Calculated properties

Task: estimate the r2SCAN+rVV10 result for P42/mnm Ti2N(110) on P63mc AlN(11-20).
Answer: d_min (film–substrate) 1.90 Å and interfacial dipole 0.0972 eV

Q: What does r2SCAN+rVV10 give for a film of trigonal HfTe2(0001) on cubic AlAs(111)B, coincidence cell 3?
A: The d_min (film–substrate) is 3.06 Å and the interfacial dipole is -0.249 eV.